Within r2SCAN+rVV10, wurtzite-structure GaN containing 16.7 at.% calcium and 16.7 at.% silicon relative to total cations (fully relaxed, single Ga32Ca8Si8N48 SQS) is found to have a unit-cell volume per cation site of 23.56 Å³, a c/a ratio of 1.610 and an internal parameter u averaged over the cell of 0.3803. Within PBEsol on r2SCAN+rVV10 geometries, perovskite CaHfO3 (stress-free, space group Pnma, pseudocubic axes a ≤ b ≤ c) (remark: this method missed its lab check) is found to have an ε∞,aa of 4.39, an ε^∞_bb of 4.46 and a high-frequency dielectric constant along c of 4.46. Co at the Σ11 (113)[1-10] symmetric tilt grain boundary of fcc Ir (substitutional at an Ir site 1.3 Å from the GB plane, one solute per 0.86 nm²) was studied in r2SCAN (remark: this method missed its lab check), where its segregation energy relative to a substitutional site in bulk Ir (negative = favorable segregation) equals -0.12 eV. Within PBEsol on r2SCAN geometries, the APB on (110) in GaP [F-43m] (after a lateral shift from the ideal structure, 2% in-plane biaxial compressive strain) (remark: not checked against measurements) is found to have a fault energy per unit area of 524 mJ/m².